DFT results

## 4H-carborundum, interstitial N adjacent to As substituting for Si, 4H polytype, charge +1, spin 1/2, on the quasi-cubic site of Si, about C1 symmetry, nucleus: C with 1 N at 1.35 Å, 1 Si at 1.80 Å and 1 As at 1.84 Å, with the most spin
PBEsol on HSE06 geometries results
isotropic HFCC for ¹³C: 51.8 MHz
dipolar ¹³C hyperfine coupling constant T (A∥ = a_iso + 2T): 58.9 MHz
spin density integrated over the atom's Voronoi cell: 0.599 electrons